First-principles data

Q: What does HSE06 give for carbon at an interstitial site in ordered In0.5Al0.5P (P-4m2, tetragonal)?
A: The distance from the C atom to its nearest neighbour, P (charge +2) is 1.75 Å, the distance from the C atom to its nearest neighbour, P (charge +1) is 1.78 Å, the distance from the C atom to its nearest neighbour, P (charge 0) is 1.70 Å and the distance from the C atom to its nearest neighbour, P (charge -1) is 1.77 Å.